## ordered YCu2Ga1.5Al0.5 (P-4m2, No. 115)
r2SCAN results
R at λ = 450 nm: 42 %
R at λ = 550 nm: 43 %
R at λ = 633 nm: 67 %
R at λ = 650 nm: 70 %